At the PBEsol+D3 level, AlCu₃In₂O₆ in C2/m (+4.5% [001] uniaxial strain, lateral dimensions fixed) shows a calculated smallest direct gap of 0.923 eV.